DFT results

compound & case & functional & remark & result \\
\hline
amorphous HfO2 with 6.7×10¹⁴ OH/cm² & reaction Hf(OiPr)4 → Hf(OiPr)3* + OiPr* (Hf(OiPr)4 = tetraisopropoxohafnium), 2.39 nm² supercell, gas pressure 10 Pa & transition-state theory on optB88-vdW//r2SCAN+rVV10 & r2SCAN+rVV10 missed its lab check on sticking probabilities; one patch of a glass that a learned potential made; other bonds change too; the saddle may be that of another motion; with estimated vibrations & log k (base 10, k in s⁻¹) for the surface reaction from the adsorbed state at 250 °C -2.0 \\
H/O/TiN(111) with a full O layer on the next-layer N sites and an H:O ratio of 1:3, H sitting on O & reaction O-H* + Ru(tmm)(CO)3 → O-Ru(CO)3(tmm·H)* (Ru(tmm)(CO)3 = tricarbonyl(trimethylenemethane)ruthenium) at a full inhibitor layer of 3-hexyne (bound by hexyne + H* → C6H11*; 3.1 per nm²), less one molecule per cell,, 1.62 nm² supercell & optB88-vdW//r2SCAN+rVV10 & not checked against measurements; from a constrained structure, not a true saddle & saddle-point energy relative to the isolated reactants 2.52 eV; ΔE‡ (from the adsorbed state) 3.17 eV; change in transition-state energy on inhibition, inhibited minus uninhibited, most favourable site on each surface 1.88 eV \\